DFT results

Calculations on Ba2MgBr6 [P-3m1] with WC yield a V/N of 33 Å^3/atom. Calculations on SnSb2Te4 [I-4m2] with HSEsol yield a calculated energy band gap of 0.0 eV. Calculations on BaAg2S2 [P-3m1] with DFT-r2SCAN yield a modulus of rigidity (Hill average) of 20.16 GPa, an isotropic Young's modulus in the Voigt–Reuss–Hill (VRH) scheme of 54.01 GPa, an elastic stiffness c11 of 90.45 GPa, an elastic stiffness c12 of 35.85 GPa and an elastic stiffness c13 of 38.97 GPa. With PBE+D3(BJ), we obtain for NbSSe [P-6m2] ([1-100] axis strained uniaxially by +1.5%) (remark: doubtful: the differences between the cells may be largely numerical noise or rounding) an average DOS within approximately ±0.2 eV of the Fermi level of 0.902 states/eV per atom. Calculations on K6MnO4 [P6_3mc] (ferromagnetic configuration) with PBE+U yield a calculated energy band gap of 0.6 eV. With SCAN, we obtain for Ta3V7Si6 [P-62m] (in the Ta3V7Ge6 lattice) an average DOS within approximately ±0.4 eV of the Fermi level of 0.673 states/eV per atom. Calculations on Sn2GePb [P3m1] (-3% uniaxial strain along [0001]) with DFT-PBEsol yield an average DOS within approximately ±0.2 eV of the Fermi level of 0.178 states/eV per atom, an average electron speed at the Fermi level of 3.934 10⁵ m/s and an applied uniaxial stress (σ > 0 for tension) of -1.985 GPa. Calculations on Fe7Ni [C2/m] ([100] axis strained uniaxially by +0.8%) with DFT-PBE yield a longest Ni–X distance (X = first-shell neighbor) of 2.494 Å and a mean transverse strain ε_trans of -0.200 %. Calculations on MgCdZnO3 [Imm2] ([100] axis strained uniaxially by -3%) with AM05 yield a calculated energy band gap of 0.7 eV. Calculations on BaMg4Si3 [P4/mmm] with r2SCAN+rVV10 yield an elastic stiffness c33 of 109.7 GPa, an elastic stiffness c44 of 52.24 GPa, a Poisson's ratio (Voigt–Reuss–Hill average) of 0.168, an aggregate compressional wave velocity V_P of 6.426 km s⁻¹, a polycrystalline transverse sound velocity of 4.058 km s⁻¹ and a Debye temperature Θ_D from the average sound velocity of 469.9 K. With MACE-MPA-0 (machine-learned potential), we obtain for YSc4InN6 [Amm2] (-1.2% (001) biaxial strain) a V/N of 14 Å^3/atom. Calculations on In5GaP2As4 [Cm] with DFT-PBEsol (remark: doubtful: it includes the strain energy of another functional's geometry) yield a formation energy per atom of -0.2 eV per atom. With RPBE, we obtain for CdZnO2 [P4/mmm] (remark: doubtful) an average DOS within approximately ±0.2 eV of the Fermi level of 0.030 states/eV per atom. Calculations on CuTlSn2P4 [I-4] with DFT-PBEsol yield a crystal density of 5.572 g/cm^3, a mean distance to the closest neighbouring atom of 2.379 Å, a lattice constant a of 5.727 Å, a lattice parameter c of 11.44 Å and an average distance from the Tl site to its 4 nearest neighbors of 2.595 Å. With GFN1-xTB (tight binding), we obtain for Ge8SiC [Imm2] a V/N of 22 Å^3/atom. Calculations on Co2NiSi6 [P-3m1] with SevenNet-0 (machine-learned potential) yield a V/N of 13 Å^3/atom.